| Compound | Symmetry | Case | Theory | Electron affinity [eV] | expt. |
|---|---|---|---|---|---|
| monoclinic CrMg₅S₆ (111) | C2/m, #12 | outermost layer Mg₂S₂, subsurface MgCrS₂, from the bulk band edges | HSE | 2.45 | - |
| BaSe3 | P-421m | (101) surface, ending in Se over Ba, Se and Se, from the bulk band edges | r2SCAN+rVV10 | 3.54 | - |
| tetragonal hafnium oxide (100) | - | outermost layer HfO₂, subsurface HfO₂, from the bulk band edges | r²SCAN | 0.76 | HfO2 (phase not stated): electron affinity 2.7 eV |
| orthorhombic BCaO₄Sc (010) | Pnma, #62 | outermost layer half a layer of BCaO4Sc, subsurface BCaO4Sc, from the bulk band edges | HSE | -0.01 | - |
| cubic germanium telluride (311) | Fm3̄m, #225 | outermost layer half a layer of Te, subsurface Ge, from the bulk band edges | r2SCAN+rVV10 | 4.31 | GeTe (R3m): electron affinity 4.2 eV (2e+20 carriers per cm³, from Al-Al2O3-GeTe junction, tunnelling) |
| CsBrF | I4/mmm | (101) surface, ending in Cs over F, from the bulk band edges | HSE | 2.39 | - |
| LaSi2P6 | Cmc21 | (110) surface, ending in P over 2 P, from the bulk band edges | HSE | 3.79 | - |
| cubic HfS₂ (hafnium disulfide) | Fd3̄m, #227 | (100)-oriented surface, outermost layer HfS₂, subsurface HfS₂, from the bulk band edges | r²SCAN | 5.31 | - |